Calculated properties

r2SCAN gives LaPt$_6$B$_2$ in P6/mmm a ΔH$_f$ of -0.77 eV/atom.
PBE gives the (310) surface of Zr2Ir in I4/mcm a work function of 3.71 eV.
r2SCAN predicts that RbN$_3$ in R$\bar{3}$m has a magnetic moment per atom of 0.00 μ_B/atom.
PBE saddle and defect formation energies gives Al_(1−x)Ca_x (x = 0.23%) with 45 nm crystallites and Σ5(310) grain boundaries an E$_a$ of the host metal in the covered GB of 0.984 eV.
r2SCAN predicts that YB3O6 in Ibam has a mean atomic volume of 9.8 Å³ per atom.
the study of a defect (r2SCAN+rVV10, against HSE06's band edges, with one trapped carrier's self-interaction removed) predicts that P$_{\mathrm{S}}$ in InAlS$_3$ in Cmc2$_1$ has a ΔE$_f$ of the defect at midgap under optimal growth conditions for its formation of 1.33 eV, an acceptor-related emission peak energy of 1.28 eV and a classical barrier for nonradiative carrier capture of 0.83 eV.
HSE06 predicts that Rb$_2$PtH$_6$ in Fm$\bar{3}$m has a theoretical band gap of 5.08 eV.
VASP (r2SCAN) with the Fermi model gives the annealed (1000 °C/3 s) Si stack of 20 nm at 1×10²⁰ P/cm³ over 1×10¹⁸ B/cm³ a drive-in distance of 14.1 nm, a sheet resistance R$_{sq}$ of 481 Ω/sq, a dopant profile abruptness at the junction of 2.00 nm/decade and an activated dopant concentration at the surface of 8.71 10¹⁹ cm⁻³.